Computed values

1. amorphous In-Ga-Zn-O (In:Ga:Zn = 2:3:1), Ga atom (bonded to 4 O at 1.84 to 1.92 Å) (the higher in coupling of 2 such), melt-quench model no. 7, without defects: HSE06 on r2SCAN geometries (remark: such values missed their lab check; a learned potential made the glass; the sign means little, as η is near 1) quadrupole coupling C_Q of ⁷¹Ga 19.6 MHz
2. reaction Co(iPr-amd)2* → Co(CH3CH(CH3)NC(CH2)NCH(CH3)CH3)(iPr-amd)* + H* on Si-terminated CoSi2(111) precovered with 6.1 H per nm², 1.49 nm² cell, iPr-amd: N,N'-diisopropylacetamidinate: optB88-vdW//rev-vdW-DF2 (remark: the same calculation in rev-vdW-DF2 missed its lab check on clean surfaces' barriers; any barrier to entering the layer is left out) energy of the transition state relative to the gas-phase reactant -1.37 eV
3. surface reaction RuH* → Ru* + H* on the Al/Ru-terminated RuAl(110) surface: rev-vdW-DF2 Ru-H distance in the transition state (breaking bond) 2.48 Å, magnitude of the transition state's imaginary frequency (rigid slab) 312 cm-1, net Bader charge on the adsorbate in the transition state -0.98 e, zero-point correction to the forward barrier -0.04 eV
4. sinoite (Si2N2O), Co on the Si site (CoSi), total spin moment of 5 μB in the 0 charge state and 4 μB in the -1 charge state: r2SCAN meta-GGA mass-weighted displacement ΔQ between the charge states (0/-1) 1.16 amu^½ Å, largest displacement of an atom between the charge states (0/-1) 0.13 Å
5. SiH2Cl2* → SiHCl2* + H* on Br-precovered, Si-terminated TaSi2(10-12) (7.9 Br/nm²), simulation cell of 1.53 nm² in the surface plane: harmonic transition-state theory on optB88-vdW//rev-vdW-DF2 (remark: the same calculation in rev-vdW-DF2 missed its lab check on clean surfaces' barriers; the surface itself rearranges; the layer rearranges into a higher form than its reference, and a lower one may exist; the layer has a lower arrangement that the search missed; may include a further rebuilding of the surface; the barrier may be far too high, as the top wasn't joined to the reactant; no saddle, as the path falls straight to the products) log10 of the backward rate constant in s⁻¹ (300 °C, per site at unit coverages) 1.8
6. amorphous In-Ga-Zn-O (In:Ga:Zn = 2:1:2), In atom (bonded to 5 O; 3.21 Å from the defect) at interstitial H (charge +1; as a hydroxyl; nearest metals Zn at 2.5 Å, In at 2.6 Å, In at 2.7 Å, Zn at 2.9 Å and In at 3.1 Å): r2SCAN meta-GGA (remark: such values missed their lab check, which had only other elements; a learned potential made the glass) quadrupole coupling C_Q of ¹¹⁵In 245 MHz, field-gradient asymmetry η 0.17
7. w-AlN, Ge–Ge complex (GeAl–GeAl), charge +1, spin 1/2, about Cs symmetry, nucleus: Al with 4 N at 1.87 to 1.89 Å, 3.17 Å from the atom with the most spin, mean of 2 alike: PBEsol on HSE06 geometries (remark: this charge is never the stable one) quadrupole coupling eQVzz/h of ²⁷Al -2.51 MHz, net spin on the atom (in its Voronoi cell) 0.005 electrons
8. a-InGaO (In:Ga = 1:1), O atom (bonded to 2 In and 2 Ga; 2.81 Å from the defect) at interstitial H (charge -1; as H on metal; nearest metals Ga at 1.5 Å, Ga at 1.7 Å, Ga at 2.9 Å, In at 3.0 Å and In at 3.3 Å): HSE06 on r2SCAN geometries (remark: such values missed their lab check; a learned potential made the glass; usually not the lowest form at this charge) quadrupole coupling C_Q of ¹⁷O 2.69 MHz
9. reaction MoH2Cp2(g) + 1/3 NH3(g) → Mo(s) + 1/4 CH2CHCCH(g) + 3 CH3CCH(g) + 1/6 N2(g): CCSD(T) with measured sublimation enthalpies reaction enthalpy at 298 K 3.86 eV
10. alpha-SnO, H–F complex (H_i–F_O), charge 0, C2 but nearly C2v symmetry, local vibrational mode: the 2nd highest of 3: HSE06 at r2SCAN's lattice harmonic wavenumber 775 cm-1
11. aqueous cleavage of the Si-Si bond of Si(OH)3-SiH2PH2 (a cluster model of phosphorus-doped silicon) by water, associative pathway in pure water, 3 extra explicit H2O: DLPNO-CCSD(T)/CBS//B3LYP-D4 plus ωB97M-V/SMD solvation (remark: this method missed its lab check) Gibbs energy of the reactant complex relative to the separated reactants (25 °C) 13.8 kJ/mol, Gibbs energy of the first intermediate relative to the separated reactants (adduct, 25 °C) 59.8 kJ/mol, Gibbs energy of the second transition state relative to the separated reactants (Si-Si breaks and H transfer, 25 °C) 107.7 kJ/mol, Gibbs energy of the second intermediate relative to the separated reactants (with the bond broken and a new group on the center, 25 °C) 79.3 kJ/mol, Gibbs energy of the product complex relative to the separated reactants (25 °C) -91.7 kJ/mol
12. aqueous Ge(OH)3-Cl + HCl reaction (Ge-Cl cleavage), associative mechanism, 3 additional explicit waters, preformed etchant complex at 1 mol/L: ωB97M-V/C-PCM//B3LYP-D4 (remark: this method missed its lab check) Gibbs energy of the reactant complex relative to the separated reactants (25 °C) 20.4 kJ/mol, Gibbs energy of the intermediate relative to the separated reactants (adduct, 25 °C) 19.4 kJ/mol, Gibbs energy of the product complex relative to the separated reactants (25 °C) 18.6 kJ/mol
13. the reaction N2H4* → 2 NH2* on Ir(111) precovered with 1.2 (EtCp) per nm², 1.61 nm² cell: rev-vdW-DF2 (remark: this method missed its lab check on clean surfaces' barriers; any barrier to entering the layer is left out) energy of the transition state relative to the gas-phase reactant -1.06 eV
14. bare α-Al2O3 (0001) substrate, surface O atom (bonded to 3 Al, and to Ta of the adsorbate; level with the adsorbate-free surface's top heavy atom; one of 3 alike) beside intact adsorbed TaF5, adsorbed at a surface density of 0.73 × 10¹⁴ per cm²: PBEsol ΔSCF on r2SCAN+rVV10 geometries (remark: its lab check passed, but had no case like this) core-level O 1s binding energy (from the vacuum level of the adsorbate-free surface, calibrated to one measured line) 536.50 eV, core-level O 1s binding-energy shift (relative to the substrate's own line) 1.03 eV
15. quartz (SiO2) (space group P3221), S–P complex (SO–PSi), q = 0, S = 1/2, approximately C1 symmetry: PBEsol on HSE06 geometries (remark: this charge is never the stable one) net spin on all the O atoms 0.25 electrons, net spin on all the P atoms 0.39 electrons, net spin on all the S atoms 0.33 electrons, net spin on all the Si atoms 0.02 electrons
16. clean Pt(111), Si atom (in Cl3Si; bonded to 3 Cl, and to Pt of the surface) of reacted SiHCl3 (split into Cl3Si (on Pt) and H (on Pt)), adsorbed at a surface density of 0.94 × 10¹⁴ per cm²: PBEsol ΔSCF on r2SCAN+rVV10 geometries (remark: not checked against measurements; other products may be lower) core-level Si 2p3/2 binding-energy shift (relative to Si bonded to H and 3 Cl in gaseous SiHCl3, after adding the adsorbate-free surface's work function) -2.19 eV